formula, case, theory, remark, ¹⁷O quadrupole coupling C_Q (eQV_zz/h) [MHz]
amorphous phase of In-Ga-Zn-O with 3:1:2 cation stoichiometry, "O atom (bonded to 1 In, 1 Ga and 2 Zn; 3.04 Å from the defect) at interstitial H (charge -1; as H on metal; nearest metals Zn at 1.7 Å, In at 1.8 Å, In at 2.8 Å, In at 2.8 Å and Ga at 3.4 Å)", HSE06 on r2SCAN geometries, such values missed their lab check; a learned potential made the glass; usually not the lowest form at this charge, -2.22